At the r2SCAN meta-GGA level, Ca2Pd2Ge (calcium palladium germanide) [Fdd2] (r2SCAN-relaxed structure, c < a < b) shows an areal ballistic conductance for transport normal to the (111) plane of 0.105 ×10¹⁵ S/m².
At the GGA-PBEsol level, intermetallic ScNiSn [P-62m] (DFT-r2SCAN optimised crystal structure) shows an areal ballistic conductance for transport normal to the (0001) plane of 0.527 ×10¹⁵ S/m², an areal ballistic conductance for transport normal to the (10-10) plane of 0.102 ×10¹⁵ S/m², an areal ballistic conductance for transport normal to the (11-20) plane of 0.0992 ×10¹⁵ S/m² and an areal ballistic conductance for transport normal to the (10-11) plane of 0.459 ×10¹⁵ S/m².
At the r2SCAN + spin-orbit coupling level, intermetallic ZrNiGa [P-62m] (DFT-r2SCAN optimised crystal structure) shows an areal ballistic conductance for transport normal to the (0001) plane of 0.573 ×10¹⁵ S/m², an areal ballistic conductance for transport normal to the (10-10) plane of 0.0843 ×10¹⁵ S/m², an areal ballistic conductance for transport normal to the (11-20) plane of 0.0852 ×10¹⁵ S/m² and an areal ballistic conductance for transport normal to the (10-11) plane of 0.495 ×10¹⁵ S/m².
According to r2SCAN meta-GGA, LuRu [Pm-3m] (r2SCAN structure) has an areal ballistic conductance for transport normal to the (001) plane of 0.984 ×10¹⁵ S/m², an areal ballistic conductance for transport normal to the (110) plane of 1.09 ×10¹⁵ S/m² and an areal ballistic conductance for transport normal to the (111) plane of 1.11 ×10¹⁵ S/m².
According to r2SCAN meta-GGA, CaNiN [P42/mmc] (remark: not checked against measurements) has an areal ballistic conductance for transport normal to the (001) plane of 0.0654 ×10¹⁵ S/m², an areal ballistic conductance for transport normal to the (100) plane of 0.604 ×10¹⁵ S/m², an areal ballistic conductance for transport normal to the (110) plane of 0.736 ×10¹⁵ S/m², an areal ballistic conductance for transport normal to the (101) plane of 0.541 ×10¹⁵ S/m², an areal ballistic conductance for transport normal to the (111) plane of 0.695 ×10¹⁵ S/m² and a mean ballistic G/A, averaged over all planes of 0.537 ×10¹⁵ S/m².
At the r2SCAN meta-GGA level, Ta3S2 (tantalum sulfide) [Aem2] (r2SCAN-relaxed structure, c < a < b) (remark: its Fermi surface is small, so slight doping could change this greatly) shows an areal ballistic conductance for transport normal to the (001) plane of 0.0301 ×10¹⁵ S/m², an areal ballistic conductance for transport normal to the (100) plane of 0.0326 ×10¹⁵ S/m², an areal ballistic conductance for transport normal to the (010) plane of 0.0109 ×10¹⁵ S/m², an areal ballistic conductance for transport normal to the (110) plane of 0.0303 ×10¹⁵ S/m², an areal ballistic conductance for transport normal to the (101) plane of 0.0328 ×10¹⁵ S/m² and an areal ballistic conductance for transport normal to the (011) plane of 0.0291 ×10¹⁵ S/m².
At the LAK level, Zr2PbC MAX phase (DFT-r2SCAN optimised crystal structure) shows an areal ballistic conductance for transport normal to the (0001) plane of 0.270 ×10¹⁵ S/m², an areal ballistic conductance for transport normal to the (10-10) plane of 0.628 ×10¹⁵ S/m², an areal ballistic conductance for transport normal to the (11-20) plane of 0.627 ×10¹⁵ S/m² and an areal ballistic conductance for transport normal to the (10-11) plane of 0.622 ×10¹⁵ S/m².
At the LAK level, HfWSi (hafnium tungsten silicide) [Pnma] (at the r2SCAN equilibrium geometry, lattice constants ordered b < a < c) shows an areal ballistic conductance for transport normal to the (001) plane of 0.355 ×10¹⁵ S/m², an areal ballistic conductance for transport normal to the (100) plane of 0.413 ×10¹⁵ S/m², an areal ballistic conductance for transport normal to the (010) plane of 0.298 ×10¹⁵ S/m², an areal ballistic conductance for transport normal to the (110) plane of 0.319 ×10¹⁵ S/m², an areal ballistic conductance for transport normal to the (101) plane of 0.385 ×10¹⁵ S/m² and an areal ballistic conductance for transport normal to the (011) plane of 0.299 ×10¹⁵ S/m².
According to r2SCAN + spin-orbit coupling, YPdGe [Imm2] (r2SCAN structure, axes a < c < b) has an areal ballistic conductance for transport normal to the (001) plane of 0.209 ×10¹⁵ S/m², an areal ballistic conductance for transport normal to the (100) plane of 0.419 ×10¹⁵ S/m², an areal ballistic conductance for transport normal to the (010) plane of 0.197 ×10¹⁵ S/m², an areal ballistic conductance for transport normal to the (110) plane of 0.413 ×10¹⁵ S/m², an areal ballistic conductance for transport normal to the (101) plane of 0.380 ×10¹⁵ S/m² and an areal ballistic conductance for transport normal to the (011) plane of 0.212 ×10¹⁵ S/m².
According to r2SCAN meta-GGA, C15 Laves phase BaPd2 (DFT-r2SCAN optimised crystal structure) has an areal ballistic conductance for transport normal to the (001) plane of 0.128 ×10¹⁵ S/m², an areal ballistic conductance for transport normal to the (110) plane of 0.130 ×10¹⁵ S/m² and an areal ballistic conductance for transport normal to the (111) plane of 0.135 ×10¹⁵ S/m².
According to r2SCAN + spin-orbit coupling, Zr5Sn3S (zirconium tin sulfide) [P63/mcm] (DFT-r2SCAN optimised crystal structure) has an areal ballistic conductance for transport normal to the (0001) plane of 0.301 ×10¹⁵ S/m², an areal ballistic conductance for transport normal to the (10-10) plane of 0.175 ×10¹⁵ S/m², an areal ballistic conductance for transport normal to the (11-20) plane of 0.181 ×10¹⁵ S/m² and an areal ballistic conductance for transport normal to the (10-11) plane of 0.270 ×10¹⁵ S/m².
According to r2SCAN meta-GGA, intermetallic HfBe2 [P6/mmm] (remark: not checked against measurements; the lattice has imaginary phonons at 295 K in one or more functionals) has an areal ballistic conductance for transport normal to the (0001) plane of 0.935 ×10¹⁵ S/m², an areal ballistic conductance for transport normal to the (10-10) plane of 0.736 ×10¹⁵ S/m², an areal ballistic conductance for transport normal to the (11-20) plane of 0.746 ×10¹⁵ S/m², an areal ballistic conductance for transport normal to the (10-11) plane of 0.887 ×10¹⁵ S/m² and a mean ballistic G/A, averaged over all planes of 0.830 ×10¹⁵ S/m².